DFT results

At the r2SCAN+U+rVV10 level, CoNiKCl₆ (P312) shows a minimum Co–Cl interatomic distance of 2.27 angstrom, a minimum Ni–Cl interatomic distance of 2.39 angstrom and a minimum K–Cl interatomic distance of 3.07 angstrom.
At the r2SCAN+rVV10 level, C12H12CoO6 (P21/c) shows a net magnetization of 0.1 μB/atom.
According to r2SCAN+U, SnCrSbO₆ (P3̄1c) has a spacing between the uppermost valence band and the next one of like spin of 0.02 eV.
According to r2SCAN, Rh5In2As (Pbam) has an unsigned quadrupole coupling constant (QCC) of As of 62.9 MHz and a highest zero-field quadrupole resonance frequency of the As nuclei of 32.0 MHz.